Simulation summary

Ba2PbSn3O9 in P4/mmm, at 10 GPa by DFT (PBEsol) → computed band gap 1.6 eV